DFT results

r2SCAN predicts that a Zn atom (bonded to 4 O; 3.56 Å from the defect) at an O vacancy (charge +2; the missing O was bonded to 1 In and 3 Zn; nearest metals In at 2.1 Å, Zn at 2.3 Å, Zn at 2.7 Å, Zn at 3.1 Å and Zn at 3.2 Å) in amorphous In-Zn mixed oxide with a molar In-to-Zn ratio of 1:3 (remark: not checked against measurements; a learned potential made the glass; without the cell's charged background, about 0.2 eV higher per unit of positive charge; with the core hole its sign may differ) has an initial-state Zn 1s binding-energy shift (relative to its element's mean in the defect-free film) of -0.23 eV and an initial-state Zn 1s binding-energy shift (relative to the same atom without the defect) of 0.01 eV.

r2SCAN gives a Zn atom (bonded to 4 O; to 5 O without the defect; 2.47 Å from the defect) at interstitial H (charge -1; as a hydroxyl; nearest metals Zn at 2.5 Å, In at 2.5 Å, In at 2.7 Å, Zn at 2.7 Å and Zn at 2.8 Å) in amorphous InGaZnO4 quenched at 270 K/ps (remark: not checked against measurements; a learned potential made the glass; the structure isn't a minimum in HSE06; it may ionize in a larger cell; metals trap two of the electrons, and in HSE06 such forms are almost never as stable as charge +1; includes a lasting rearrangement of the glass; without the cell's charged background, about 0.2 eV higher per unit of positive charge; with the core hole its sign may differ) an initial-state Zn 1s binding-energy shift (relative to its element's mean in the defect-free film) of 0.60 eV and an initial-state Zn 1s binding-energy shift (relative to the same atom without the defect) of 0.25 eV.

r2SCAN gives a Zn atom (bonded to 3 O; to 4 O without the defect; 1.61 Å from the defect) at an O vacancy (charge 0; the missing O was bonded to 1 Ga and 2 Zn; nearest metals Ga at 1.5 Å, Zn at 1.6 Å, Zn at 2.0 Å, Zn at 3.5 Å and Zn at 3.6 Å) in amorphous 1:1:2 indium-gallium-zinc oxide (remark: not checked against measurements; a learned potential made the glass; with the core hole its sign may differ) an initial-state Zn 1s binding-energy shift (relative to its element's mean in the defect-free film) of 0.58 eV and an initial-state Zn 1s binding-energy shift (relative to the same atom without the defect) of 0.99 eV.

r2SCAN predicts that a Zn atom (with a share of the trapped electrons; neighbours O at 1.94, 2.03 and 2.20 Å; nearest metal Ga at 2.57 Å; 1.75 Å from the defect) at an O vacancy (charge 0; the missing O was bonded to 2 Ga and 2 Zn; nearest metals Zn at 1.7 Å, Ga at 1.8 Å, Ga at 1.8 Å, Zn at 2.6 Å and Zn at 3.1 Å) in amorphous Ga-Zn mixed oxide with a molar Ga-to-Zn ratio of 1:1 (remark: not checked against measurements; a learned potential made the glass; with the core hole its sign may differ) has an initial-state Zn 1s binding-energy shift (relative to its element's mean in the defect-free film) of 1.04 eV and an initial-state Zn 1s binding-energy shift (relative to the same atom without the defect) of 0.75 eV.

r2SCAN gives a Zn atom (bonded to 4 O; 3.39 Å from the defect) at an O vacancy (charge 0; the missing O was bonded to 1 Ga and 2 Zn; nearest metals Ga at 1.6 Å, Zn at 1.7 Å, Zn at 1.7 Å, Zn at 3.0 Å and Zn at 3.2 Å) in amorphous 5:1:3 indium-gallium-zinc oxide (remark: not checked against measurements; a learned potential made the glass; with the core hole its sign may differ) an initial-state Zn 1s binding-energy shift (relative to its element's mean in the defect-free film) of 0.12 eV and an initial-state Zn 1s binding-energy shift (relative to the same atom without the defect) of -0.07 eV.

r2SCAN gives a Zn atom (bonded to 5 O; 3.34 Å from the defect) at interstitial H (charge -1; as a hydroxyl; nearest metals Ga at 2.5 Å, Ga at 2.6 Å, Ga at 2.9 Å, Ga at 3.0 Å and Zn at 3.2 Å) in amorphous 1:2:1 indium-gallium-zinc oxide (remark: not checked against measurements; a learned potential made the glass; metals trap two of the electrons, and in HSE06 such forms are almost never as stable as charge +1; without the cell's charged background, about 0.2 eV higher per unit of positive charge; with the core hole its sign may differ) an initial-state Zn 1s binding-energy shift (relative to its element's mean in the defect-free film) of -0.06 eV and an initial-state Zn 1s binding-energy shift (relative to the same atom without the defect) of 0.06 eV.

r2SCAN gives a Zn atom (bonded to 4 O; 3.54 Å from the defect) at an O vacancy holding one H (charge +1; as H on metal; the missing O was bonded to 3 In and 1 Zn; nearest metals Zn at 1.9 Å, In at 2.2 Å, In at 2.6 Å, In at 2.7 Å and Zn at 2.7 Å) in amorphous In-Zn mixed oxide with a molar In-to-Zn ratio of 1:1 (remark: not checked against measurements; a learned potential made the glass; without the cell's charged background, about 0.2 eV higher per unit of positive charge; with the core hole its sign may differ) an initial-state Zn 1s binding-energy shift (relative to its element's mean in the defect-free film) of 0.31 eV and an initial-state Zn 1s binding-energy shift (relative to the same atom without the defect) of -0.03 eV.

r2SCAN gives a Zn atom (neighbours O at 1.94, 2.02, 2.03, 2.15 and 2.31 Å; nearest metal In at 2.94 Å; 2.32 Å from the defect) at interstitial H (charge +1; as a hydroxyl; nearest metals Zn at 2.3 Å, In at 2.4 Å, Ga at 2.5 Å, Zn at 2.7 Å and In at 3.0 Å) in amorphous 4:2:3 indium-gallium-zinc oxide (remark: not checked against measurements; a learned potential made the glass; includes a lasting rearrangement of the glass; without the cell's charged background, about 0.2 eV higher per unit of positive charge; with the core hole its sign may differ) an initial-state Zn 1s binding-energy shift (relative to its element's mean in the defect-free film) of 0.35 eV and an initial-state Zn 1s binding-energy shift (relative to the same atom without the defect) of 0.27 eV.

r2SCAN gives a Zn atom (bonded to 5 O; 2.35 Å from the defect) at interstitial H (charge +1; as a hydroxyl; nearest metals Zn at 2.3 Å, Zn at 2.4 Å, Zn at 2.4 Å, In at 2.5 Å and Zn at 2.6 Å) in amorphous 1:1:4 indium-gallium-zinc oxide (remark: not checked against measurements; a learned potential made the glass; includes a lasting rearrangement of the glass; without the cell's charged background, about 0.2 eV higher per unit of positive charge; with the core hole its sign may differ) an initial-state Zn 1s binding-energy shift (relative to its element's mean in the defect-free film) of 0.19 eV and an initial-state Zn 1s binding-energy shift (relative to the same atom without the defect) of 0.32 eV.

r2SCAN gives a Zn atom (neighbours O at 1.87, 1.95, 1.96 and 2.09 Å; nearest metal In at 2.94 Å) in amorphous 4:1:1 indium-gallium-zinc oxide (quenched sample no. 4, free of defects) (remark: not checked against measurements; a learned potential made the glass) an initial-state Zn 1s binding-energy shift (relative to its element's mean in the defect-free film) of 0.36 eV.

r2SCAN predicts that a Zn atom (bonded to 4 O; 3.39 Å from the defect) at an O vacancy holding two H (charge +2; as one H on metal and a hydroxyl; the missing O was bonded to 2 In and 2 Zn; nearest metals In at 2.0 Å, Zn at 2.1 Å, In at 2.7 Å, Zn at 3.3 Å and Zn at 3.4 Å) in amorphous In-Zn mixed oxide with a molar In-to-Zn ratio of 2:1 (remark: not checked against measurements; a learned potential made the glass; without the cell's charged background, about 0.2 eV higher per unit of positive charge; with the core hole its sign may differ) has an initial-state Zn 1s binding-energy shift (relative to its element's mean in the defect-free film) of -0.18 eV and an initial-state Zn 1s binding-energy shift (relative to the same atom without the defect) of -0.10 eV.

r2SCAN gives a Zn atom (bonded to 4 O; 3.66 Å from the defect) at an O vacancy holding two H (charge +2; as one H on metal and a hydroxyl; the missing O was bonded to 2 Ga and 1 Zn; nearest metals Ga at 1.8 Å, Ga at 1.9 Å, Zn at 2.1 Å, Ga at 2.5 Å and Ga at 3.7 Å) in amorphous In-Ga-Zn oxide (In:Ga:Zn = 2:1:1) (remark: not checked against measurements; a learned potential made the glass; without the cell's charged background, about 0.2 eV higher per unit of positive charge; with the core hole its sign may differ) an initial-state Zn 1s binding-energy shift (relative to its element's mean in the defect-free film) of -0.24 eV and an initial-state Zn 1s binding-energy shift (relative to the same atom without the defect) of -0.01 eV.

r2SCAN predicts that a Zn atom (bonded to 5 O; 2.42 Å from the defect) at interstitial H (charge +1; as a hydroxyl; nearest metals Zn at 2.4 Å, Zn at 2.5 Å, Zn at 2.7 Å, Ga at 2.9 Å and In at 2.9 Å) in amorphous 1:3:6 indium-gallium-zinc oxide (remark: not checked against measurements; a learned potential made the glass; without the cell's charged background, about 0.2 eV higher per unit of positive charge; with the core hole its sign may differ) has an initial-state Zn 1s binding-energy shift (relative to its element's mean in the defect-free film) of -0.15 eV and an initial-state Zn 1s binding-energy shift (relative to the same atom without the defect) of 0.43 eV.

r2SCAN gives a Zn atom (bonded to 4 O; 2.75 Å from the defect) at interstitial H (charge -1; as H on metal; nearest metals Zn at 1.7 Å, Zn at 1.8 Å, Zn at 2.7 Å, Zn at 3.1 Å and Zn at 3.2 Å) in amorphous 5:1:6 indium-gallium-zinc oxide (remark: not checked against measurements; a learned potential made the glass; usually not the lowest form at this charge; without the cell's charged background, about 0.2 eV higher per unit of positive charge; with the core hole its sign may differ) an initial-state Zn 1s binding-energy shift (relative to its element's mean in the defect-free film) of 0.23 eV and an initial-state Zn 1s binding-energy shift (relative to the same atom without the defect) of 0.05 eV.

r2SCAN gives a Zn atom (bonded to 3 O and 1 H; to 4 O without the defect; 1.74 Å from the defect) at an O vacancy holding one H (charge +1; as H on metal; the missing O was bonded to 1 Ga and 3 Zn; nearest metals Zn at 1.5 Å, Zn at 2.1 Å, Zn at 2.1 Å, Ga at 2.4 Å and Zn at 3.4 Å) in amorphous Ga-Zn mixed oxide with a molar Ga-to-Zn ratio of 1:5 (remark: not checked against measurements; a learned potential made the glass; without the cell's charged background, about 0.2 eV higher per unit of positive charge; with the core hole its sign may differ) an initial-state Zn 1s binding-energy shift (relative to its element's mean in the defect-free film) of 0.36 eV and an initial-state Zn 1s binding-energy shift (relative to the same atom without the defect) of 0.96 eV.

r2SCAN predicts that a Zn atom (bonded to 4 O; to 5 O without the defect; 2.59 Å from the defect) at an O vacancy (charge 0; the missing O was bonded to 1 In, 1 Ga and 2 Zn; nearest metals In at 1.4 Å, Zn at 1.8 Å, Zn at 2.6 Å, Ga at 3.0 Å and Ga at 3.6 Å) in amorphous In-Ga-Zn oxide (In:Ga:Zn = 3:1:2) (remark: not checked against measurements; a learned potential made the glass; with the core hole its sign may differ) has an initial-state Zn 1s binding-energy shift (relative to its element's mean in the defect-free film) of -0.02 eV and an initial-state Zn 1s binding-energy shift (relative to the same atom without the defect) of 0.11 eV.

r2SCAN gives a Zn atom (with a share of the trapped electrons; neighbours O at 1.96, 1.99 and 2.30 Å; nearest metal Zn at 2.42 Å; 3.77 Å from the defect) at interstitial H (charge -1; as a hydroxyl; nearest metals Zn at 2.6 Å, In at 2.7 Å, In at 2.7 Å, In at 2.8 Å and Zn at 3.0 Å) in amorphous 2:1:2 indium-gallium-zinc oxide (remark: not checked against measurements; a learned potential made the glass; metals trap two of the electrons, and in HSE06 such forms are almost never as stable as charge +1; includes a lasting rearrangement of the glass; without the cell's charged background, about 0.2 eV higher per unit of positive charge; with the core hole its sign may differ) an initial-state Zn 1s binding-energy shift (relative to its element's mean in the defect-free film) of 0.89 eV and an initial-state Zn 1s binding-energy shift (relative to the same atom without the defect) of 0.86 eV.